Simulation summary

r²SCAN gives a (010)-cut slab of FePd5 (approximately 11 Å thick, with Cu on the outermost Pd sites) a total magnetic moment per atom of 0.72 μB per atom. WC predicts that a neutral Sb-on-As antisite (site 3 of 3) in Ga3As2Sb (P-4m2) (24-atom cell, from the pure elements) (remark: doubtful: it includes the strain energy of another functional's geometry) has a formation energy E_f of 0.58 eV.